Calculated properties

(101) surface of α-cristobalite SiO₂ with 4.9 Q³ silanols/nm², band of the bend of OH bonded to Si (mixed with the Si-O stretch of OH bonded to Si; motion of the slab's own bonds; the 3rd highest in wavenumber of 3 such; one mode per cell) at the reacting site after the step O-Ru(C5H5)(CO)2* + H2O → O-Ru(OH)(CO)2* + CpH (earlier: RuCpEt(CO)2 binds at O-H and loses Et as C2H6), slab model with a cell area of 1.6 nm² / rev-vdW-DF2 (remark: not checked against measurements; the product may have lower forms) / surface-normal component of the infrared intensity per cell 27 km/mol
(0001) surface of β-Si₃N₄ bearing 6.0 NH₂ and 6.0 NH per square nanometer, band of the bend of NH bonded to two Si (one mode per cell) at the reacting site after the step N-HfCl(NH2)2* + NH3 → N-Hf(NH2)3* + HCl (earlier: HfCl4 binds at N-H and loses Cl as HCl, then NH3 replaces the grafted group's Cl with NH2, releasing HCl (twice)), slab model with a cell area of 1.5 nm² / r²SCAN+rVV10 (remark: not checked against measurements; the product may have lower forms) / surface-normal component of the infrared intensity per cell 1.6 km/mol